Simulation summary

We ran r2SCAN+rVV10 on monolayer GaSe-type InTe on a polar monolayer of α-In2Se3-type Ga2Se3 (√3×√3 on 2×2 cells, rotated by 30°, the polar layer strained to fit, as the polar layer's dipole switches from away from GaSe-type InTe to toward it) (remark: not checked against measurements) and found that its ΔE/A is 0.73 meV/Å^2, its change in the electrostatic potential jump across the slab (upper minus lower vacuum) is 2.534 V, its change in the valence band offset (GaSe-type InTe's edge minus the polar layer's) is -1.218 eV, its change in the conduction band offset (GaSe-type InTe's edge minus the polar layer's) is -1.233 eV and its change in the mean electrostatic potential at GaSe-type InTe's atoms relative to the polar layer's is 1.225 V.